Calculated properties

We ran HSE06 on Tc on Al's site in α-Al2O3 (R-3c) (charge +1, spin 3/2, about C3 symmetry, nucleus: Al with 6 O at 1.85 to 1.97 Å, 3.3 Å from the atom with the most spin, mean of 3 alike) (remark: the isotropic part lacks core polarization) and found that its isotropic component of the aluminum-27 hyperfine interaction is 4.35 MHz and its axial part b of the aluminum-27 hyperfine interaction (A∥ = A$_{iso}$ + 2b) is 0.78 MHz.

When a magnesium-for-aluminum substitution neighboring a zirconium-for-aluminum substitution (Mg$_{\mathrm{Al}}$–Zr$_{\mathrm{Al}}$) in aluminium nitride (charge -1, spin 1/2, about Cs symmetry, nucleus: Al with 4 N at 1.87 to 1.88 Å, 2.96 Å from the atom with the most spin, mean of 2 alike) is calculated with DD-PBE0 on HSE06 geometries (remark: the isotropic part lacks core polarization), the isotropic component of the aluminum-27 hyperfine interaction is 16.2 MHz and the axial part b of the aluminum-27 hyperfine interaction (A∥ = A$_{iso}$ + 2b) is 0.49 MHz.